Computed values

Zn4CsAs3 in P4/mmm, no. 123 | r2SCAN+rVV10 | net moment 0.0 μB/atom
SnY4Te3 in Cmmm, no. 65 | r2SCAN+rVV10 | net moment 0.0 μB/atom
Sc3N2S in P-3m1 | DFT (r2SCAN) | net moment 0.0 μB/atom
SnPtZr in F-43m, no. 216 | r2SCAN+rVV10 | net moment 0.0 μB/atom
α-quartz-type GaAsO4 | r2SCANh | net moment 0.0 μB/atom
Li4Ti2O5 in Cmmm | DFT (r2SCAN) | net moment 0.0 μB/atom
rock-salt CaTe in Fm-3m | r2SCAN+rVV10 | net moment 0.0 μB/atom
CuMg2Ac in Cmcm, no. 63 | DFT (r2SCAN) | net moment 0.0 μB/atom
Mn3Pd3Au2 in Cmmm | DFT (r2SCAN) (remark: the magnetic order is undecided) | net moment 0.6 μB/atom
Ge2SeS in P21/m | DFT (r2SCAN) | net moment 0.0 μB/atom
Rh2SrGe2 in I4/mmm, no. 139 | DFT (r2SCAN) | net moment 0.0 μB/atom
La2Zn15Al2 in R-3m | DFT (r2SCAN) | net moment 0.0 μB/atom
GaVTiC in P6_3mc, no. 186 | DFT (r2SCAN) | net moment 0.0 μB/atom
CdCu2PbSeS3 in Cm, no. 8 | DFT (r2SCAN) | net moment 0.0 μB/atom
CuCaAs in Pnma, no. 62 | DFT (r2SCAN) | net moment 0.0 μB/atom
SnHgCu2SeS3 in Cm, no. 8 | DFT (r2SCAN) | net moment 0.0 μB/atom
BaCuSiTe3 in Pc | r2SCANh | net moment 0.0 μB/atom
Ag5Cr2F12 in P-1 | DFT (r2SCAN) | net moment 0.3 μB/atom
CuZrSiAs in P4/nmm, no. 129 | DFT (r2SCAN) | net moment 0.0 μB/atom
BiLi in P4/mmm, no. 123 | r2SCAN+rVV10 | net moment 0.0 μB/atom
CaLaAlO4 in I4mm | DFT (r2SCAN) | net moment 0.0 μB/atom
HfCuCsTe3 in Cmcm, no. 63 | DFT (r2SCAN) | net moment 0.0 μB/atom
MoNbS4 in Pm, no. 6 | rev-vdW-DF2 | net moment 0.0 μB/atom
SrHfB2O6 in R-3, no. 148 | DFT (r2SCAN) | net moment 0.0 μB/atom
PrLiAs in P4/nmm, no. 129 | DFT (r2SCAN) (remark: 4f moments left out) | net moment 0.0 μB/atom
Ga2Ca2GeO7 in P2_1, no. 4 | DFT (r2SCAN) | net moment 0.0 μB/atom
Sc2GeO5 in C2/c | hybrid DFT (HSE06) | net moment 0.0 μB/atom
CdAg2SiSe2S2 in C2, no. 5 | r2SCAN+rVV10 | net moment 0.0 μB/atom
Sc3InN2 in P63/mmc | DFT (r2SCAN) | net moment 0.0 μB/atom
CuNi3O4 in Cmmm | r2SCAN+U (remark: the magnetic order is undecided) | net moment 0.0 μB/atom
Mg2SrSb2 in P-3m1, no. 164 | hybrid DFT (HSE06) | net moment 0.0 μB/atom
Ag2CuCoO4 in P2/m | r2SCAN+U | net moment 0.0 μB/atom